Task: estimate the r2SCAN result for CsAlS₂ (No. 15).
Answer: shear modulus 17 GPa and Young's modulus 42 GPa

Q: What does r2SCAN give for Fe₆Ge₂Si (No. 189)?
A: The shear modulus is 68 GPa and the Young's modulus is 180 GPa.

Q: What does r2SCAN give for LuGaO3 (P63cm)?
A: The shear modulus is 87 GPa and the Young's modulus is 225 GPa.

Task: estimate the r2SCAN result for NbW (Cmmm).
Answer: shear modulus 77 GPa and Young's modulus 208 GPa

Q: What does r2SCAN give for BiPdSe (P213)?
A: The shear modulus is 31 GPa and the Young's modulus is 83 GPa.

Q: What does r2SCAN give for ZnTaO₃ (No. 162)?
A: The shear modulus is 33 GPa and the Young's modulus is 89 GPa.

Q: What does r2SCAN+rVV10 give for Hf₂Se₃ (No. 9)?
A: The shear modulus is 49 GPa and the Young's modulus is 122 GPa.

Q: What does r2SCAN give for Al₅Se₈ (No. 216)?
A: The shear modulus is 14 GPa and the Young's modulus is 38 GPa.

Task: estimate the r2SCAN result for Mg₇Ga (No. 225).
Answer: shear modulus 21 GPa and Young's modulus 54 GPa

Task: estimate the r2SCAN result for Ti₂GeSi₃ (No. 59).
Answer: shear modulus 105 GPa and Young's modulus 247 GPa

Q: What does r2SCAN give for Sr2YSbO6 (Fm-3m)?
A: The shear modulus is 73 GPa and the Young's modulus is 189 GPa.

Q: What does r2SCAN give for MgPd (No. 123)?
A: The shear modulus is 36 GPa and the Young's modulus is 96 GPa.

Q: What does r2SCAN give for Zr₄Co₇Si₆ (No. 229)?
A: The shear modulus is 125 GPa and the Young's modulus is 308 GPa.

Q: What does r2SCAN+rVV10 give for VBO₄ (No. 82)?
A: The shear modulus is 26 GPa and the Young's modulus is 55 GPa.

Q: What does r2SCAN+rVV10 give for MgMnGa₄Se₈ (No. 81)?
A: The shear modulus is 22 GPa and the Young's modulus is 55 GPa.

Task: estimate the r2SCAN+D4 result for Nb₃Te₂ (No. 139).
Answer: shear modulus 30 GPa and Young's modulus 77 GPa

Task: estimate the r2SCAN+U result for Mn₂SnO₄ (No. 95).
Answer: shear modulus 53 GPa and Young's modulus 141 GPa

Q: What does r2SCAN give for HfZrO₄ (No. 14)?
A: The shear modulus is 104 GPa and the Young's modulus is 269 GPa.

Task: estimate the r2SCAN result for Hf₉W₄Co (No. 194).
Answer: shear modulus 61 GPa and Young's modulus 161 GPa

Q: What does r2SCAN give for Y3Cu2Ga7 (Cmmm)?
A: The shear modulus is 61 GPa and the Young's modulus is 150 GPa.

Task: estimate the r2SCAN+rVV10 result for Ca₂(CN₂)F₂ (No. 164).
Answer: shear modulus 16 GPa and Young's modulus 45 GPa

Task: estimate the PBEsol result for MgNi2Sb (Fm-3m).
Answer: shear modulus 47 GPa and Young's modulus 125 GPa

Task: estimate the r2SCAN result for RbAu₃Cd₅ (No. 63).
Answer: shear modulus 13 GPa and Young's modulus 37 GPa

Q: What does r2SCAN+rVV10 give for Y₂BiSe (No. 166)?
A: The shear modulus is 43 GPa and the Young's modulus is 107 GPa.

Q: What does r2SCAN give for MgZnSnO₄ (No. 74)?
A: The shear modulus is 75 GPa and the Young's modulus is 195 GPa.

Task: estimate the r2SCAN result for Sr2GeSe2S2 (Ama2).
Answer: shear modulus 20 GPa and Young's modulus 52 GPa

Q: What does r2SCAN give for KAu₃In₄ (No. 12)?
A: The shear modulus is 19 GPa and the Young's modulus is 50 GPa.

Q: What does r2SCAN give for Ti₂TaMo₂ (No. 166)?
A: The shear modulus is 65 GPa and the Young's modulus is 175 GPa.

Q: What does r2SCAN+rVV10 give for Ta₅Se₂ (No. 139)?
A: The shear modulus is 48 GPa and the Young's modulus is 122 GPa.

Q: What does r2SCAN give for CrV₂S₄ (No. 12)?
A: The shear modulus is 62 GPa and the Young's modulus is 149 GPa.

Q: What does r2SCAN give for trigonal LaSc₃(BO₃)₄?
A: The shear modulus is 47 GPa and the Young's modulus is 129 GPa.

Task: estimate the r2SCAN result for RbMoSbO6 (Imma).
Answer: shear modulus 88 GPa and Young's modulus 214 GPa